Calculated properties

* Sc-Ta-Ag-Al compound Sc29Ta8Ag38Al5 (P4/mmm, No. 123): DFT-r2SCAN formation energy from the elements -0.27 eV per atom
* rubidium calcium sulfide RbCaS (P4/nmm, No. 129): DFT-r2SCAN V/N 54.5 A^3/atom
* titanium iron arsenide TiFeAs (Pnma, No. 62): DFT-r2SCAN maximum on-site magnetic moment 2.50 μB, saturation magnetic polarisation Js 0.00 T, magnitude of the spin polarization at the Fermi level 0.00 %, energy gain of the FM state over the most stable alternative spin configuration -39 meV per magnetic atom
* barium magnesium iridium oxide Ba2MgIrO6 (R-3m, No. 166): DFT-r2SCAN bulk modulus K 116 GPa
* SnGeS3 (P21/m): rev-vdW-DF2 computed monolayer Eg,dir − Eg 0.00 eV, isolated-layer ionization energy IE (work function if metallic) 6.07 eV, vacuum-level shift from one side of a freestanding layer to the other 0.67 eV, computed band gap increase from bulk to freestanding monolayer 0.94 eV, net magnetic moment per unit area of a freestanding monolayer 0 μB per nm²
* Ta2WO7 (C2/c): r2SCAN+rVV10 theoretical density 9.32 g/cc, formation energy with respect to competing phases 86 meV/atom, cohesion energy 7.25 eV per atom, N(EF) 0.08 per eV per atom
* sodium nickel oxide NaNi3O6 (C2/m, No. 12): r2SCAN+U+rVV10 (remark: the magnetic order is undecided) total magnetic moment per atom 0.10 μB per atom
* Fe-Co-Ni-Al compound Fe2CoNi5Al4 (P-3m1, No. 164): DFT-r2SCAN V/N 11.7 A^3/atom
* lanthanum zinc oxide LaZnO2 (P-3m1, No. 164): DFT-r2SCAN total magnetic moment per atom 0.00 μB per atom
* lithium cobalt oxide Li2CoO3 (Fddd, No. 70): r2SCAN+U energy gain of the most stable altermagnetic configuration over the lowest non-altermagnetic one -4.7 meV per magnetic atom
* cesium lithium magnesium hydride CsLiMgH4 (P63, No. 173): DFT-r2SCAN computed bandgap energy 4.67 eV
* LaCoC (P42/mmc): DFT-r2SCAN formation energy from the elements -0.20 eV per atom